According to PBEsol, YMn2Ge2 (space group I4/mmm) has a length of lattice vector a of 3.885 Å, a unit-cell parameter c of 10.67 Å, a ρ of 7.096 g/cm³, an average nearest-neighbour interatomic distance of 2.517 Å and a shortest interatomic distance of 2.389 Å. As measured, YMn2Ge2 (I4/mmm) has a = 3.984, c = 10.85 Å (ThCr2Si2 type, powder, 293 K, neutron diffraction) and a density of 6.63 g/cm³ (ThCr2Si2 type, powder, 293 K, from lattice constants, neutron diffraction).